Compound & System & Theory & Remark & Result \\
\hline
amorphous In-Ga-Zn oxide (In:Ga:Zn = 2:2:1) & Zn atom (neighbours O at 1.95, 1.98, 2.02 and 2.10 Å; nearest metal Ga at 2.97 Å; 3.84 Å from the defect) at interstitial H (charge +1; as a hydroxyl; nearest metals Ga at 2.4 Å, In at 2.5 Å, Ga at 2.5 Å, Zn at 2.6 Å and Ga at 2.9 Å) & HSE06 on r²SCAN geometries & such values missed their lab check; a learned potential made the glass & nuclear quadrupole coupling constant C_Q of ⁶⁷Zn 26.9 MHz; η (EFG) 0.72 \\
a-InGaZnO4 (cooling rate 270 K/ps) & Zn atom (bonded to 4 O at 1.92 to 2.26 Å), undefected host, quenched structure no. 3 & LAK on r²SCAN geometries & such values missed their lab check; a learned potential made the glass & nuclear quadrupole coupling constant C_Q of ⁶⁷Zn 33.2 MHz \\
amorphous In-Zn oxide (In:Zn = 1:5) & Zn atom (bonded to 4 O; 3.43 Å from the defect) at an O vacancy holding one H (charge -1; as H on metal; the missing O was bonded to 3 In; nearest metals In at 2.1 Å, In at 2.1 Å, In at 2.3 Å, In at 3.5 Å and Zn at 3.5 Å) & LAK on r²SCAN geometries & such values missed their lab check; a learned potential made the glass; it may ionize in a larger cell; metals trap two of the electrons, and in HSE06 such forms are almost never as stable as charge +1 & nuclear quadrupole coupling constant C_Q of ⁶⁷Zn 29.7 MHz \\
amorphous indium zinc oxide with an atomic In:Zn ratio of 1:3 & Zn atom (bonded to 4 O at 1.96 to 2.13 Å), undefected host, quenched structure no. 4 & DFT (r2SCAN) & such values missed their lab check; a learned potential made the glass & nuclear quadrupole coupling constant C_Q of ⁶⁷Zn 23.1 MHz; η (EFG) 0.28 \\
amorphous In-Ga-Zn oxide (In:Ga:Zn = 1:1:4) & Zn atom (bonded to 4 O; 3.37 Å from the defect) at interstitial H (charge -1; as H on metal; nearest metals Zn at 1.6 Å, Zn at 2.0 Å, Zn at 2.5 Å, Zn at 2.7 Å and Zn at 3.1 Å) & LAK on r²SCAN geometries & such values missed their lab check; a learned potential made the glass; usually not the lowest form at this charge & nuclear quadrupole coupling constant C_Q of ⁶⁷Zn 12.7 MHz \\
amorphous In-Ga-Zn oxide (In:Ga:Zn = 2:1:1) & Zn atom (bonded to 4 O; 1.97 Å from the defect) at an O vacancy (charge 0; the missing O was bonded to 1 In, 1 Ga and 1 Zn; nearest metals Ga at 1.5 Å, In at 1.7 Å, Zn at 2.0 Å, Ga at 3.1 Å and Zn at 3.5 Å) & LAK on r²SCAN geometries & such values missed their lab check; a learned potential made the glass & nuclear quadrupole coupling constant C_Q of ⁶⁷Zn -21.3 MHz \\
amorphous In-Ga-Zn-O (In:Ga:Zn = 4:2:3) & Zn atom (bonded to 4 O; 2.42 Å from the defect) at interstitial H (charge +1; as a hydroxyl; nearest metals Zn at 2.3 Å, Zn at 2.4 Å, In at 2.7 Å, In at 2.8 Å and Ga at 2.9 Å) & DFT (r2SCAN) & such values missed their lab check; a learned potential made the glass; the structure isn't a minimum in HSE06; includes a lasting rearrangement of the glass & nuclear quadrupole coupling constant C_Q of ⁶⁷Zn 12.9 MHz; η (EFG) 0.35 \\
amorphous In-Ga-Zn-O (In:Ga:Zn = 2:1:2) & Zn atom (bonded to 4 O; 2.78 Å from the defect) at interstitial H (charge -1; as a hydroxyl; nearest metals Ga at 2.3 Å, In at 2.4 Å, Zn at 2.7 Å, In at 2.7 Å and Zn at 2.8 Å) & DFT (r2SCAN) & such values missed their lab check; a learned potential made the glass; it may ionize in a larger cell; metals trap two of the electrons, and in HSE06 such forms are almost never as stable as charge +1 & nuclear quadrupole coupling constant C_Q of ⁶⁷Zn -15.4 MHz; η (EFG) 0.24 \\